First-principles data

Ni2Si [Pnma], dissolved Co, rich limits set by the pure elements or spontaneous vacancies, ignoring other compounds by PBEsol on r²SCAN geometries (remark: the same calculation in r2SCAN missed its lab check) → equilibrium activation energy for diffusion by the Ni vacancy mechanism, relative to its most stable site (Ni-rich limit) 2.63 eV, Si-rich equilibrium activation enthalpy of diffusion via V_Ni, with its most stable site as the zero of energy 1.69 eV